Formula & Symmetry & Method & V/N [Å³ per atom] \\
\hline
HfZnS3 & R-3c, no. 167 & DFT-HSE06 & 21.0 \\
CuNb2Sb3 & P-4m2 & r²SCAN-L & 20.0 \\